Calculations on Ti2Ta2Nb5 in P-1 with r²SCAN yield a shear modulus of elasticity of 38.3 GPa, a Young's modulus (Y) of 107 GPa, a Poisson's ratio (μ) of 0.39, a crystal density of 9.55 g/cm³, a bulk modulus B of 164 GPa and an elastic anisotropy index Aᵁ of 0.28. With r²SCAN, we obtain for Na2AuH5 in I4mm a m_h (∥ ab) of 1.2 m0 and a m*_h,∥c of 0.37 m0. With r²SCAN+U, we obtain for Ca2NbVO6 in P2_1/c a bulk modulus B of 177 GPa. With r²SCAN+rVV10, we obtain for K2Li2NpSe4 in C2/m a normalized first moment of the occupied Se 4p projected density of states about the VBM of -1.54 eV.